Compound, Space group, Theory, r2SCAN Reuss-averaged bulk modulus at 300 K [GPa], measured
CaWO4, I41/a, "r2SCAN, Reuss's bound at 300 K", 79, "bulk modulus = 76.5 GPa (scheelite, single crystal, 298 K, adiabatic)"
YPtIn, #189, "r2SCAN, Reuss's bound at 300 K", 103.9, -
Cs3P7, P41, "r2SCAN, Reuss's bound at 300 K", 10, -
Mn2O2(SeO4), #5, "r2SCAN, Reuss's bound at 300 K", 49.2, -
Cu2GaS2Br, #119, "r2SCAN+rVV10, Reuss's bound at 300 K", 71, -
sodium hydroxide, #57, "r2SCAN+rVV10, Reuss's bound at 300 K", 38, -
NaBaTa2O6, #123, "r2SCAN, Reuss's bound at 300 K", 195.3, -
Ca4U2O9, Cc, "r2SCAN, Reuss's bound at 300 K", 110, -
alabandite (manganese sulfide), -, "r2SCAN, Reuss's bound at 300 K", 80, bulk modulus = 72 GPa
ZrPtSn, #216, "r2SCAN, Reuss's bound at 300 K", 142.2, -
PbFCl-type lanthanum fluoride selenide, #129, "r2SCAN, Reuss's bound at 300 K", 83, -
Th2TiGeO8, I-4m2, "r2SCAN, Reuss's bound at 300 K", 160, -